Computed values

Task: estimate the PBE0-D3(BJ)//ωB97X-D3(BJ) result for the gas-phase ion-pair formation e⁻ + GeMe(NH2)2 → Ge(NH2)2⁺ + CH3⁻ + e⁻ (remark: not checked against measurements).
Answer: thermochemical threshold Eth(0 K) 9.71 eV

Q: What does r²SCAN-D4//ωB97X-D3(BJ) give for the gas-phase ion-pair formation e⁻ + GaHF → GaF⁺ + H⁻ + e⁻ (remark: not checked against measurements)?
A: The thermochemical threshold Eth(0 K) is 10.81 eV.

Q: What does ωB97M-V//ωB97X-D3(BJ) give for Mn(CO)4⁻ formation by electron attachment to gas-phase MnBr(CO)4 with loss of a neutral bromine atom (remark: not checked against measurements; far from the other functionals; the double hybrid and the other functionals disagree)?
A: The thermochemical threshold Eth(0 K) is 1.49 eV.

Task: estimate the B2GP-PLYP-D3(BJ)//ωB97X-D3(BJ) result for Ir(CO)3⁻ formation by electron attachment to gas-phase IrH(CO)3 with loss of a neutral hydrogen atom (remark: not checked against measurements).
Answer: thermochemical threshold Eth(0 K) 0.52 eV

Task: estimate the r²SCAN-D4//ωB97X-D3(BJ) result for the gas-phase ion-pair formation e⁻ + Sn(allyl)Cl3 → SnCl3⁻ + allyl⁺ + e⁻ (remark: not checked against measurements).
Answer: thermochemical threshold Eth(0 K) 6.22 eV

Task: estimate the B2GP-PLYP-D3(BJ)//ωB97X-D3(BJ) result for the gas-phase dissociative ionization e⁻ + Hf(OiPr)3 → Hf(OiPr)2⁺ + OiPr + 2 e⁻ (remark: not checked against measurements).
Answer: thermochemical threshold Eth(0 K) 10.93 eV

Task: estimate the ωB97M-V//ωB97X-D3(BJ) result for the electron-induced loss of a singly charged oxygen cation from gas-phase MnOCl2 leaving neutral MnCl2 and 2 free electrons (remark: not checked against measurements; the double hybrid and the other functionals disagree).
Answer: thermochemical threshold Eth(0 K) 15.92 eV

Q: What does r²SCAN-D4//ωB97X-D3(BJ) give for TeI3⁻ formation by electron attachment to gas-phase TeI4 with loss of a neutral iodine atom (remark: not checked against measurements)?
A: The thermochemical threshold Eth(0 K) is -2.55 eV.